amorphous Al61Si21La18 oxynitride with 40% N by r²SCAN+rVV10 (remark: a learned potential made the glass) => optical relative permittivity ε_opt 3.67, static dielectric constant 12.0
a-HfPbSiOx (Hf:Pb:Si = 83:12:5) by r²SCAN+rVV10 (remark: a learned potential made the glass; this method failed its lab check; its conductivities tend to be low) => Allen-Feldman thermal conductivity at 300 K 0.721 W m-1 K-1, thermal diffusivity κ/(ρc) at 300 K 0.302 mm²/s
a-Si–As–Se (23 at.% Si, 27 at.% As and 50 at.% Se) by r²SCAN+rVV10 (remark: a learned potential made the glass; this method failed its lab check; its conductivities tend to be low) => Allen-Feldman thermal conductivity at 300 K 0.148 W m-1 K-1, thermal diffusivity κ/(ρc) at 300 K 0.116 mm²/s
amorphous silicon-nitrogen-oxygen (36.4 at.% Si, 18.2 at.% N and 45.5 at.% O), arsenic on the silicon site, site-to-site average by DFT-HSE06 (remark: this method missed its lab check in oxides; a learned potential made the glass; HSE06 spreads holes too much in silica) => vertical (Franck–Condon) +1 → 0 transition level above the VBM 4.78 eV, vertical (Franck–Condon) +1 → 0 transition level below the CBM 0.67 eV, vertical (Franck–Condon) 0 → -1 transition level above the VBM 3.86 eV, vertical (Franck–Condon) 0 → -1 transition level below the CBM 1.60 eV
amorphous Si61Y39 oxynitride with 31% N by r²SCAN+rVV10 (remark: a learned potential made the glass; this method failed its lab check; its conductivities tend to be low) => thermal conductivity (Allen-Feldman, 600 K) 0.924 W m-1 K-1
a-Zn0.42Sn0.31Zr0.22In0.05Ox by r²SCAN+rVV10 (remark: a learned potential made the glass; this method failed its lab check; its conductivities tend to be low) => Allen-Feldman thermal conductivity at 300 K 0.873 W m-1 K-1, thermal diffusivity κ/(ρc) at 300 K 0.333 mm²/s
amorphous La51Zr42Ge7 oxide by r²SCAN+rVV10 (remark: a learned potential made the glass; this method failed its lab check; its conductivities tend to be low) => thermal conductivity (Allen-Feldman, 100 K) 0.420 W m-1 K-1, thermal conductivity (Allen-Feldman, 150 K) 0.564 W m-1 K-1, thermal conductivity (Allen-Feldman, 200 K) 0.662 W m-1 K-1, thermal conductivity (Allen-Feldman, 250 K) 0.729 W m-1 K-1, thermal conductivity (Allen-Feldman, 400 K) 0.829 W m-1 K-1, thermal conductivity (Allen-Feldman, 500 K) 0.858 W m-1 K-1
a-Hf0.53Mg0.47Ox by r²SCAN+rVV10 (remark: a learned potential made the glass) => mass per unit volume 7.266 g/cm^3, tensile modulus 148.233 GPa, average coordination number of the cations 5.718, mean bond length 2.078 Å, per-atom formation energy -3.419 eV atom⁻¹